Within PBEsol+SOC, BaCoF₆ (R3̄m, No. 166) is found to have a total magnetic moment per atom of 0.12 μ_B/atom.
Within optB88-vdW, BiRhI₆ (C2, No. 5) (-2.25% uniaxial strain along [100]) is found to have a calculated Eg (direct) of 1.212 eV.